formula & symmetry & case & theory & remark & result \\
\hline
4H-carborundum & - & H_i–P_C pair, 4H polytype, charge +1, spin 1/2, on the hexagonal site of C, about Cs symmetry, nucleus: H with 1 P at 1.72 Å and 1 Si at 1.95 Å, part of the defect and with the most spin & DD-PBE0 on HSE06 geometries & this charge is never the stable one & ¹H isotropic hyperfine coupling constant 760 MHz; ¹H anisotropic hyperfine constant b (A∥ = a + 2b) 2.12 MHz; Voronoi atomic spin population ρ 0.357 electrons \\
diamond cubic Si & Fd-3m & vacancy of Si next to interstitial H, charge -1, spin 1, about C3v symmetry, nucleus: H with 1 Si at 1.48 Å, part of the defect, 2.72 Å from the atom with the most spin & r2SCAN on HSE06 geometries & the ground state is unsure & ¹H isotropic hyperfine coupling constant -0.01 MHz; ¹H anisotropic hyperfine constant b (A∥ = a + 2b) 0.47 MHz; Voronoi atomic spin population ρ 0.087 electrons \\
monoclinic zirconium oxide & P2_1/c & H_i–H_i pair, charge +1, spin 1/2, about C1 symmetry, nucleus: H with 1 O at 0.98 Å and 1 Zr at 2.39 Å, part of the defect, 2.39 Å from the atom with the most spin & HSE06 hybrid DFT & this charge is never the stable one & ¹H isotropic hyperfine coupling constant 6.64 MHz; ¹H anisotropic hyperfine constant b (A∥ = a + 2b) 2.34 MHz; Voronoi atomic spin population ρ 0.011 electrons; atomic s spin population ρs (PAW sphere) 0.002 electrons \\